Computed values

orthorhombic PtGeSe(010) with a fcc Au(100) overlayer by r2SCAN+rVV10 with HSE06 band edges (remark: this method failed a lab check: a barrier's change between two metals on one substrate) → n-type Schottky barrier height 0.299 eV, p-type Schottky barrier height 0.599 eV